tetragonal SrS2 (112)/tetragonal AgGaS2 (101) by r2SCAN+rVV10 -> work of separation 0.97 J/m², shortest distance across 2.34 Å, interface dipole -1.67 eV
trigonal HfS2 (0001)/cubic CdTe (110) by r2SCAN+rVV10 -> work of separation 0.19 J/m², shortest distance across 3.55 Å, interface dipole 0.10 eV
Fm-3m LaH2(110) on F-43m YPtSb(110) by r2SCAN+rVV10 with HSE06 band edges (remark: this method failed a lab check: a barrier's change between two metals on one substrate) -> electron barrier 0.73 eV, hole barrier -0.08 eV
Sn(100) on Al2O3(0001) (corundum structure) by r2SCAN+rVV10 -> spacing 2.46 Å
cubic CuI (100)/chalcopyrite CuAlTe2 (001) interface, fit 3 by r2SCAN+rVV10 with HSE06 band edges (remark: not checked against measurements) -> valence offset (film less substrate) 0.00 eV, conduction offset (film less substrate) 0.45 eV
In0.9375Ga0.0625As/Al0.9375Ga0.0625Sb on GaSb(001) by HSE06 + SOC -> electron barrier from the first layer into the second 1.397 eV, hole barrier from the first layer into the second -0.214 eV, calculated first layer's gap 0.241 eV, calculated second layer's gap 1.423 eV
zinc in palladium at 900 K by DFT (r2SCAN) -> free energy of segregation to grain boundaries -0.092 eV, segregation energy at the deepest site -0.234 eV, volume added per dissolved atom -1.785 Å³
film of cubic TiRu (100) on tetragonal MgSiAs2 (101) by r2SCAN+rVV10 with HSE06 band edges (remark: this method failed a lab check: a barrier's change between two metals on one substrate) -> electron barrier 0.83 eV, hole barrier 0.93 eV
GaS/HfSSe vdW heterojunction by HSE06 with r2SCAN's spin-orbit shift -> calculated lower sheet's gap 1.411 eV, calculated upper sheet's gap 3.297 eV
tetragonal HfO2 (001) (distorted by relaxation)/cubic ZrN (100) by r2SCAN+rVV10 (remark: this method missed its lab check) -> static permittivity of the film's bulk crystal along the normal 16.9, electronic permittivity of the film's bulk crystal along the normal 4.48
Fm-3m Pt(111) on P63mc PbI2(0001) [4H polytype] by r2SCAN+rVV10 (remark: this method failed a lab check: work of separation) -> work of separation 0.58 J/m²
amorphous Ga0.8Zn0.2O1.4 on GaN by r2SCAN with hybrid band edges (remark: a learned potential made the glass) -> hole barrier 1.326 eV
cubic FeNi3 (110)/cubic AgSbF6 (110) by r2SCAN+rVV10 -> shortest distance across 1.84 Å, interface dipole -3.10 eV
SrHf0.25Sn0.75O3/PbHfO3 on SrHf0.25Sn0.75O3(001) by a dielectric-dependent hybrid + SOC -> hole barrier from the first layer into the second -1.379 eV, calculated first layer's gap 5.275 eV, calculated second layer's gap 3.492 eV
interface between Au (111) and bixbyite-structured In2O3 (110) by r2SCAN+rVV10 with HSE06 band edges -> electron barrier 0.61 eV
Nb3Hf/amorphous ZrO2 interface by DFT (r2SCAN) (remark: a learned potential made the glass) -> work function of the parted electrode 3.743 eV, unrelaxed work of separation 3.580 J/m²
InP/In0.875Ga0.125As heterostructure, strained to InP (110) by HSE06 + SOC -> electron barrier from the first layer into the second -0.389 eV, hole barrier from the first layer into the second -0.585 eV, calculated first layer's gap 1.384 eV, calculated second layer's gap 0.410 eV
tetragonal RbAlF4 (100)/trigonal HfS2 (0001) interface by r2SCAN+rVV10 with HSE06 band edges -> valence offset (film less substrate) -2.71 eV, conduction offset (film less substrate) 5.10 eV
cubic ZrIr3 (111)/palmierite-type Ba3V2O8 (0001) by r2SCAN+rVV10 -> shortest distance across 2.18 Å, interface dipole 3.49 eV
tetragonal CdSnP2 (101)/tetragonal CdGeAs2 (101), fit 2 by r2SCAN+rVV10 -> work of separation 1.55 J/m², shortest distance across 2.33 Å, interface dipole 0.02 eV
tetragonal ZrO2 (100)/cubic CdSe (110) by r2SCAN+rVV10 -> work of separation 0.70 J/m², shortest distance across 2.23 Å, interface dipole -1.85 eV
P6/mmm LaCu2(10-11) on Pnnm FeAs2(010) by r2SCAN+rVV10 -> shortest distance across 2.40 Å, interface dipole -1.97 eV
AgTa0.75Nb0.25O3/K0.5Na0.5Ta0.75Nb0.25O3 heterostructure, strained to AgTa0.75Nb0.25O3 (001) by a dielectric-dependent hybrid + SOC -> hole barrier from the first layer into the second 0.740 eV, calculated first layer's gap 2.903 eV, calculated second layer's gap 3.666 eV
orthorhombic VB (010)/rhombohedral Y6WO12 (11-20) by r2SCAN+rVV10 -> shortest distance across 1.80 Å, interface dipole 3.13 eV
interface between Ag (111) and PbWO4 (101) by r2SCAN+rVV10 -> spacing 2.43 Å
cubic LaPd3 (100)/cubic La (100) by r2SCAN+rVV10 -> work of separation 3.41 J/m², shortest distance across 2.70 Å, contact potential 1.90 eV
LaNi/amorphous Al2O3 interface by DFT (r2SCAN) (remark: a learned potential made the glass; this method failed a lab check: effective work function on HfO₂) -> effective work function 3.351 eV
Fm-3m Au(111) on I4/mcm Ta5Si3(110) by r2SCAN+rVV10 -> work of separation 3.56 J/m², shortest distance across 2.47 Å, contact potential 1.05 eV
Si (100) covered by Ca5Au2 by DFT (r2SCAN) -> interface energy -0.05 J/m²
interface between Pt (111) and LiF (001) by r2SCAN+rVV10 with HSE06 band edges -> electron barrier 7.50 eV
film of cubic NdSe (100) on orthorhombic BaZnOS (010) by r2SCAN+rVV10 with HSE06 band edges (remark: this method failed a lab check: a barrier's change between two metals on one substrate; 4f levels left out) -> electron barrier 0.17 eV, hole barrier 3.21 eV
P63/mmc MoSe2(0001) on F-43m BeSe(110) by r2SCAN+rVV10 with HSE06 band edges -> valence offset (film less substrate) 1.10 eV, conduction offset (film less substrate) -0.84 eV